Calculated properties

BaRhPdSb2 [P4/nmm], (1 0 0) surface, thickness t = 7.0 Å
functional: r²SCAN
density of states within about 0.2 eV of the Fermi level: 0.779 states/eV per atom

ZrPdAg [P63/mmc], (11-20) surface, thickness t = 9.4 Å
functional: HSE
density of states within about 0.2 eV of the Fermi level: 0.742 states/eV per atom

Nb4O5 [P42/nmc], (0 0 1) surface, thickness t = 7.2 Å
functional: GGA-PBEsol
density of states within about 0.2 eV of the Fermi level: 0.279 states/eV per atom

LaTi2Ga4 [I4/mmm], (1 0 0) surface, thickness t = 6.8 Å
functional: HSE
density of states within about 0.2 eV of the Fermi level: 0.877 states/eV per atom

MnP-type iridium monosilicide [Pnma], (1 1 0) surface, thickness t = 7.0 Å
functional: SOGGA
density of states within about 0.2 eV of the Fermi level: 0.486 states/eV per atom

GaO (gallium(II) oxide), (110) surface slab, about 9 Å thick, with indium in place of the outermost gallium
functional: GGA-PBEsol
remark: doubtful: a missing or small moment may come from starting with too little spin, or none
density of states within about 0.2 eV of the Fermi level: 0.353 states/eV per atom

Zr2WGe2 [P4/mbm], (100) surface, 10.2 Å film
functional: r2SCAN+SOC
density of states within about 0.2 eV of the Fermi level: 0.679 states/eV per atom

ZrNi2Si2 [I4/mmm]
functional: r2SCAN+rVV10
density of states within about 0.2 eV of the Fermi level: 0.549 states/eV per atom